First-principles data

| Crystal | Space group | Case | Theory | Remark | Change in work function (Φ − Φ_clean) [eV] |
|---|---|---|---|---|---|
| copper | Fm-3m, no. 225 | germanium impurity atom on the (100) facet, (9 -1 1) vicinal slab, no reconstruction, steps ∥ [011], terraces 11.4 Å across, 1 Ge/7.6 Å of step, Ge-for-Cu substitution in the surface layer at mid-terrace | PBEsol | converged only to about 0.04 eV | 0.02 |